At the PET-OMat-S (machine-learned potential) level, FePtNi2 (space group Cmmm) shows a volume per atom of 12.5 Å³ per atom.
According to PBE, ordered Sn0.5Si0.5C (space group R3m) has a volume per atom of 13.9 Å³ per atom.